DFT results

bare Ru(0001), Mo atom (in Cl4Mo; bonded to 4 Cl, and to Ru of the surface) of the adsorbed product of the step MoCl5 → MoCl4* + Cl*, coverage 0.99 per nm²
functional: r2SCAN+rVV10
remark: the product may have lower forms
shortest Mo–Cl bond length: 2.43 Å
distance from Mo to its farthest bonded Cl neighbor: 2.47 Å
distance from adsorbate Mo to the bonded surface Ru atom: 2.18 Å
Δz above the uppermost heavy atom of the adsorbate-free surface: 2.2 Å